DFT results

[r2SCAN+U] Pd2NiF6 in No. 136: net magnetic moment μ = 0.00 Bohr magnetons per atom
[r2SCAN+rVV10] TaY2Te5 in No. 2 (remark: the magnetic order is undecided): net magnetic moment μ = 0.04 Bohr magnetons per atom
[r2SCAN+D4] monoclinic arsenic(III) selenide in No. 14: net magnetic moment μ = 0.00 Bohr magnetons per atom
[r²SCAN] W4InO4 in No. 166: net magnetic moment μ = 0.00 Bohr magnetons per atom
[r²SCAN] Pt9Si in P-62m: net magnetic moment μ = 0.00 Bohr magnetons per atom
[HSE06+D3] Zr3Sb2S8 in No. 166: net magnetic moment μ = 0.00 Bohr magnetons per atom
[r2SCAN+rVV10] Zn3CrP4 in No. 7: net magnetic moment μ = 0.00 Bohr magnetons per atom
[r2SCAN+U+rVV10] VZn3O5 in No. 2: net magnetic moment μ = 0.00 Bohr magnetons per atom
[r²SCAN] rutile germanium oxide in No. 136: net magnetic moment μ = 0.00 Bohr magnetons per atom
[r²SCAN] TiCaN2 in No. 141: net magnetic moment μ = 0.00 Bohr magnetons per atom
[r2SCAN+rVV10] Tl3In2O10H5 in No. 6: net magnetic moment μ = 0.00 Bohr magnetons per atom
[r2SCAN+U] Fe3O5 in No. 14: net magnetic moment μ = 0.00 Bohr magnetons per atom
[r2SCAN+rVV10] TiLaAs2 in No. 166 (remark: the magnetic order is undecided): net magnetic moment μ = 0.00 Bohr magnetons per atom
[r²SCAN] YCoHfN3 in Cm: net magnetic moment μ = 0.00 Bohr magnetons per atom
[r2SCAN+rVV10] Sc2SbTe3 in P3m1: net magnetic moment μ = 0.00 Bohr magnetons per atom
[r²SCAN] trimanganese carbide in No. 182: net magnetic moment μ = 0.00 Bohr magnetons per atom
[r²SCAN] magnesium sulphide in No. 136: net magnetic moment μ = 0.00 Bohr magnetons per atom
[r²SCAN] Os4Cu3O12 in No. 204 (remark: the magnetic order is undecided): net magnetic moment μ = 0.00 Bohr magnetons per atom
[r²SCAN] Nb2MoZn6 in Cmmm: net magnetic moment μ = 0.00 Bohr magnetons per atom
[r²SCAN] CoMn22B6 in No. 5 (remark: the magnetic order is undecided): net magnetic moment μ = 0.00 Bohr magnetons per atom
[r2SCAN+rVV10] CoZnAg2S3 in No. 46: net magnetic moment μ = 0.00 Bohr magnetons per atom
[r²SCAN] HfZn4N4 in No. 63: net magnetic moment μ = 0.00 Bohr magnetons per atom
[r²SCAN] AlZnGeN3 in No. 9: net magnetic moment μ = 0.00 Bohr magnetons per atom
[PBEsol] Fe2Nb4Ge in No. 191: net magnetic moment μ = 0.00 Bohr magnetons per atom
[r²SCAN] Ca5Cs2ClF11 in No. 65: net magnetic moment μ = 0.00 Bohr magnetons per atom
[r2SCAN+rVV10] FeK4Te3 in No. 11: net magnetic moment μ = 0.00 Bohr magnetons per atom
[r2SCAN+rVV10] Nb2S5 in No. 12: net magnetic moment μ = 0.00 Bohr magnetons per atom
[r²SCAN] LiHfNiAl in F-43m: net magnetic moment μ = 0.00 Bohr magnetons per atom
[r2SCAN+rVV10] MoCuO3 in No. 15: net magnetic moment μ = 0.00 Bohr magnetons per atom
[r²SCAN] SnMgP2 in No. 55: net magnetic moment μ = 0.00 Bohr magnetons per atom
[r²SCAN] NbPtLaO6 in No. 11: net magnetic moment μ = 0.00 Bohr magnetons per atom
[r²SCAN] Zr3GaN5 in No. 55: net magnetic moment μ = 0.00 Bohr magnetons per atom